1. P42/nmc-phase Hf0.5Zr0.5O2 whose cation sites are 12.5% La and whose O sites are 3.12% vacant, the vacancies compensating the dopant, epitaxially strained to the (111) plane of the polar phase at +2% biaxial strain, in its own lowest-energy orientation, single Hf14Zr14La4O62 SQS: r2SCAN+rVV10 (remark: the tetragonal cell is distorted, and is tetragonal only on average) mean in-plane stress (positive if tensile) 3.8 GPa
2. P21/c Hf0.5Zr0.5O2, epitaxially strained to the (011) plane of the polar phase at 0% biaxial strain, in its own lowest-energy orientation, single Hf16Zr16O64 SQS: r2SCAN+rVV10 mean in-plane stress (positive if tensile) 10.6 GPa